Computed values

Compound & Space group & Case & Functional & Remark & Result \\
\hline
BaCu3Si2 & C2/m & (001) surface & r2SCAN meta-GGA & - & E$_{ad}$ of H using r²SCAN -0.35 eV; E$_{ad}$ of O using r²SCAN -1.69 eV; r²SCAN adsorption energy difference ΔE_H* − ΔE_O* 1.34 eV \\
trigonal NTaTi(01$\bar{1}$1) slab & P3m1, #156 & - & r2SCAN meta-GGA & on the TaN side of (01−11), with the saddle 0.64 eV below the gas & activation barrier E$_a$ for dissociative adsorption of H$_2$O(g) calculated with the r2SCAN functional 0.00 eV \\
BaCaI4 & P2/c & - & r2SCAN+rVV10 & - & shear modulus 9 GPa; elastic modulus 23 GPa \\
trigonal CMoV & P3m1, #156 & F interstitial (F$_\text{i}$) & r2SCAN meta-GGA & - & F binding energy (one added atom) 0.64 eV; effective volume of one added fluorine atom 10.2 Å^3; change in total magnetization of the cell upon insertion of one F atom 0.00 μ_B \\
orthorhombic BeGe$_2$N$_4$Zn & Pmn2$_1$, #31 & - & HSE06 hybrid DFT & - & HSE06 Fermi surface complexity factor for electrons 1; HSE06 electron effective mass along the lightest direction 0.25 m_e; HSE06 conduction-band effective mass in the heavy-mass direction 0.32 m_e; min[E$_{CB2}$(k) − E$_{CB1}$(k)] for k near the CBM (HSE06) 1.55 eV; assured N$_v$*K* for electrons (HSE06) 1; assured HSE06 electron DOS effective mass 0.28 m_e \\
tetragonal Co$_4$GaSi$_3$Sr$_2$(001) slab & P4mm, #99 & - & r2SCAN meta-GGA & on the Sr side of (001), next to Sr & r2SCAN activation energy for dissociation of adsorbed H$_2$ 0.31 eV; activation barrier E$_a$ for dissociative adsorption of H$_2$(g) calculated with the r2SCAN functional 0.2 eV; r2SCAN TS energy for H$_2$ dissociation relative to the gas-phase molecule and clean surface 0.20 eV \\
GaMoO4 & I41md & - & r2SCAN+U+rVV10 & - & V/N 10.5 A^3/atom \\
cubic MoRe$_2$Ti(211) slab & Fm$\bar{3}$m, #225 & - & r2SCAN+rVV10 & - & surface energy 3.84 J/m^2 \\
NdCu4Ag & F-43m & neutral Cu vacancy, Cu-rich & r2SCAN+rVV10 & - & defect formation enthalpy ΔH$_f$ 1.01 eV \\
orthorhombic GaN$_2$Zr$_4$(131) slab & Cmcm, #63 & - & r2SCAN meta-GGA & - & surface energy 1.93 J/m^2 \\
monoclinic La$_7$LuN$_{16}$O$_8$Ta$_8$(120) slab & Cm, #8 & - & r2SCAN meta-GGA & may be polar & surface energy 1.55 J/m^2 \\
IrGa2 & Fm-3m & neutral Ga vacancy & r2SCAN meta-GGA & - & vacancy-induced change in total magnetic moment 0.00 μ_B \\